Calculated properties

surface reaction MoO((CH3)3CN)(ads) → MoO(ads) + (CH3)3CN(ads) on Mo(110) by harmonic transition-state theory on rev-vdW-DF2 (remark: this method missed its lab check on barriers; a ligand is bound by another atom than usual; no saddle, and the path may rise further) -> log10(kf/s⁻¹) at 200 °C 8.7, log10(kf/s⁻¹) at 300 °C 9.5, log10(kf/s⁻¹) at 400 °C 10.0
bond scission of adsorbed SiClCH3 that gives CH3* and SiCl* on Si-terminated WSi2(112) with the tetragonal crystal structure by harmonic transition-state theory on optB88-vdW//rev-vdW-DF2 (remark: the same calculation in rev-vdW-DF2 missed its lab check on barriers; the surface itself rearranges; a much lower path may exist) -> log10(kf/s⁻¹) at 200 °C -1.7, log10(kf/s⁻¹) at 300 °C 0.8, log10(kf/s⁻¹) at 400 °C 2.6, log₁₀(k_−1/s⁻¹), reverse step, per site with θ = 1 for each reacting adsorbate, T = 300 °C -0.3